First-principles data

Cu (111)–C-terminated ζ-Fe2N-structured W2C (110) interface
functional: r²SCAN+rVV10
interfacial work of separation: 2.86 J m⁻²
Wad (capped at 2γ_metal): 2.86 J m⁻²
Young contact angle θY: 57 deg
equilibrium interface separation deq: 1.71 Å

Cr (100)/Mo2N (001)
functional: r²SCAN+rVV10
interfacial work of separation: 4.71 J m⁻²
shortest distance across the interface: 1.94 Å
contact potential difference Φ(film) − Φ(substrate): 0.08 eV

TaB2 (10-11)/InAs (110)
functional: r²SCAN+rVV10
remark: this method failed a lab check: work of separation
interfacial work of separation: 1.13 J m⁻²

TiS3 (001)/HfO2 (001) [Pbca]
functional: r²SCAN+rVV10
interfacial work of separation: 0.33 J m⁻²
shortest distance across the interface: 2.94 Å
dipole-induced potential shift at the interface: -0.42 eV

WP2 (010)/Mg (10-10)
functional: r²SCAN+rVV10
interfacial work of separation: 1.73 J m⁻²
shortest distance across the interface: 2.50 Å
contact potential difference Φ(film) − Φ(substrate): 1.23 eV

P4/nmm ZrSiSe(001) on R-3m NaHoS2(10-14)
functional: r²SCAN+rVV10
remark: this method failed a lab check: work of separation
interfacial work of separation: 0.36 J m⁻²

Ta (110)–Ti-terminated tetragonal perovskite-structured PbTiO3 (100) interface
functional: r²SCAN+rVV10
remark: this method failed its lab check
interfacial work of separation: 2.50 J m⁻²
Wad (capped at 2γ_metal): 2.50 J m⁻²
Young contact angle θY: 97 deg

Te (10-10)/cubic CdS (100)
functional: r²SCAN+rVV10
interfacial work of separation: 0.39 J m⁻²
shortest distance across the interface: 2.84 Å
dipole-induced potential shift at the interface: -0.51 eV

Fd-3m YIr2(110) on F-43m YNiBi(110)
functional: r²SCAN+rVV10
remark: this method failed a lab check: work of separation
interfacial work of separation: 2.96 J m⁻²

HfTe2 (0001)/Ca3AsN (110)
functional: r²SCAN+rVV10
remark: this method failed a lab check: work of separation
interfacial work of separation: 0.65 J m⁻²

LuS (100)/Li3N (10-10)
functional: r²SCAN+rVV10
remark: this method failed a lab check: work of separation
interfacial work of separation: 1.26 J m⁻²

P63/mmc V2AlC(0001) on P4/nmm LaSF(001)
functional: r²SCAN+rVV10
remark: this method failed a lab check: work of separation
interfacial work of separation: 2.53 J m⁻²

Ga (010)–fluorite-structured ThO2 (110) interface
functional: r²SCAN+rVV10
remark: this method failed a lab check: a work of adhesion's change between two substrates
interfacial work of separation: 1.14 J m⁻²
Wad (capped at 2γ_metal): 1.14 J m⁻²

Ca2SiO4 (100)/NaErS2 (0001)
functional: r²SCAN+rVV10
interfacial work of separation: 1.22 J m⁻²
shortest distance across the interface: 2.25 Å
dipole-induced potential shift at the interface: 0.66 eV

Os (0001)–sinoite-structured Si2N2O (010) interface
functional: r²SCAN+rVV10
remark: this method failed its lab check
interfacial work of separation: 2.56 J m⁻²
Wad (capped at 2γ_metal): 2.56 J m⁻²
Young contact angle θY: 107 deg

Pt (111)–Ca-terminated orthorhombic perovskite-structured CaZrO3 (010) interface
functional: r²SCAN+rVV10
remark: this method failed a lab check: a work of adhesion's change between two substrates
interfacial work of separation: 1.36 J m⁻²
Wad (capped at 2γ_metal): 1.36 J m⁻²
Young contact angle θY: 111 deg

Mo(110) on NaCl(110) (rock salt structure)
functional: r²SCAN+rVV10
remark: this method failed a lab check: a work of adhesion's change between two substrates
interfacial work of separation: 0.65 J m⁻²
Wad (capped at 2γ_metal): 0.65 J m⁻²
Young contact angle θY: 144 deg

monoclinic ZrO2 (11-1)/K2PtCl6 (100)
functional: r²SCAN+rVV10
interfacial work of separation: 0.48 J m⁻²
shortest distance across the interface: 2.51 Å
dipole-induced potential shift at the interface: 2.02 eV

LaPd3 (110)/SrY2O4 (001)
functional: r²SCAN+rVV10
remark: this method failed a lab check: work of separation
interfacial work of separation: 1.40 J m⁻²

RuAl (110)–HfO2 (−111) (baddeleyite type) interface
functional: r²SCAN+rVV10
remark: this method failed a lab check: a work of adhesion's change between two substrates
interfacial work of separation: 1.49 J m⁻²
Wad (capped at 2γ_metal): 1.49 J m⁻²
Young contact angle θY: 117 deg

V3B4 (001)/Si3Ge (112) [diamond structure (110)]
functional: r²SCAN+rVV10
remark: this method failed a lab check: work of separation
interfacial work of separation: 3.99 J m⁻²

NiSb2 (110)/MoN (10-10)
functional: r²SCAN+rVV10
interfacial work of separation: 2.21 J m⁻²
shortest distance across the interface: 1.94 Å
contact potential difference Φ(film) − Φ(substrate): 0.33 eV

P4/mmm MnPt(110) on Pm-3m MgAu(110)
functional: r²SCAN+rVV10
interfacial work of separation: 2.62 J m⁻²
shortest distance across the interface: 2.57 Å
contact potential difference Φ(film) − Φ(substrate): 0.41 eV

P-4m2 InGaAs2(100) [zincblende (110)] on I-42d CdGeAs2(110)
functional: r²SCAN+rVV10
interfacial work of separation: 1.44 J m⁻²
minimum film–substrate interatomic distance: 2.42 Å
dipole-induced energy shift at the interface: 0.12 eV

Ca4Bi2O (001)/GdNbO4 (110)
functional: r²SCAN+rVV10
interfacial work of separation: 1.22 J m⁻²
shortest distance across the interface: 2.27 Å
dipole-induced potential shift at the interface: 2.27 eV

Co (0001)–Zr-terminated orthorhombic perovskite-structured SrZrO3 (010) interface
functional: r²SCAN+rVV10
remark: this method failed a lab check: a work of adhesion's change between two substrates
interfacial work of separation: 1.45 J m⁻²
Wad (capped at 2γ_metal): 1.45 J m⁻²
Young contact angle θY: 116 deg

I4/mcm Ta2B(001) on P4/mmm MnPt(001)
functional: r²SCAN+rVV10
interfacial work of separation: 3.99 J m⁻²
shortest distance across the interface: 2.70 Å
contact potential difference Φ(film) − Φ(substrate): 0.63 eV

Sr3SiO5 (101)/cubic HfO2 (111)
functional: r²SCAN+rVV10
interfacial work of separation: 1.75 J m⁻²
shortest distance across the interface: 1.98 Å
dipole-induced potential shift at the interface: -1.63 eV

Re(0001) on LaGaO3(120) (orthorhombic perovskite structure)
functional: r²SCAN+rVV10
remark: the interface didn't stay intact; this method failed a lab check: a work of adhesion's change between two substrates
interfacial work of separation: 1.74 J m⁻²
Wad (capped at 2γ_metal): 1.74 J m⁻²
Young contact angle θY: 117 deg

ScPd3 (100)/CaMg2Sb2 (0001)
functional: r²SCAN+rVV10
remark: this method failed a lab check: work of separation
interfacial work of separation: 2.08 J m⁻²

CdGeAs2 (101)/CuInSe2 (101), fit 2
functional: r²SCAN+rVV10
interfacial work of separation: 0.74 J m⁻²
minimum film–substrate interatomic distance: 2.57 Å
dipole-induced energy shift at the interface: -0.13 eV

Pnma GeS(001) on I-42d CuBSe2(101)
functional: r²SCAN+rVV10
interfacial work of separation: 0.51 J m⁻²
shortest distance across the interface: 2.23 Å
dipole-induced potential shift at the interface: -0.01 eV